compound; symmetry; case; theory; remark; ⁷⁵As isotropic hfcc [MHz]; ⁷⁵As anisotropic HFCC (A∥ − A_iso)/2 [MHz]
zinc-blende GaAs; F-43m; Si on Ga's site next to interstitial H, charge +1, spin 1/2, about C3v symmetry, nucleus: As with 4 Ga at 2.44 to 2.45 Å, 8.5 Å from the atom with the most spin, mean of 3 alike; DD-PBE0 on HSE06 geometries; "this charge is never the stable one; the isotropic part lacks core polarization"; 16.4; 2.50